First-principles data

- α-cristobalite SiO2(101) at a hydroxyl coverage of 4.9 nm⁻² (one OH per silanol Si), reaction O-GeCl3* + NH3 → O-GeCl2(NH2)* + HCl (co-reactant's ligand exchange; following O-H* + GeCl4 → O-GeCl3* + HCl; the grafted Ge is bonded to one O of the surface), A_cell = 1.63 nm²: transition-state theory on HSE06-D3(BJ)//r²SCAN+rVV10 with a CCSD(T) cluster correction (remark: r2SCAN+rVV10 missed its lab check on barriers; the products lie above the transition state) log_10 r for barrier crossing from the gas phase (r in s⁻¹ per unoccupied site, p = 1 Torr, T = 100 °C) 0.8, log_10 r for barrier crossing from the gas phase (r in s⁻¹ per unoccupied site, p = 1 Torr, T = 200 °C) 0.9, log_10 r for barrier crossing from the gas phase (r in s⁻¹ per unoccupied site, p = 1 Torr, T = 300 °C) 0.9, log_10 r for barrier crossing from the gas phase (r in s⁻¹ per unoccupied site, p = 1 Torr, T = 400 °C) 0.9, log10 of the first-order rate constant in s⁻¹ for barrier crossing from the adsorbed state at 100 °C 3.8, log10 of the first-order rate constant in s⁻¹ for barrier crossing from the adsorbed state at 200 °C 5.6
- hydrogen-passivated germanium (001) surface with 2×1 periodicity, reaction GaCH3(g) + H* → GaH(CH3)* (insertion in a surface bond) at a surface Ge atom, in-plane supercell area 2.56 nm²: transition-state theory on RPBE//r²SCAN+rVV10 (remark: not checked against measurements; a lower path may exist) lg(r/s⁻¹) per free surface site, gas → TS, 1 Torr, 300 °C -2.7, lg(r/s⁻¹) per free surface site, gas → TS, 1 Torr, 400 °C -1.9, lg(r/s⁻¹) per free surface site, gas → TS, 1 Torr, 500 °C -1.3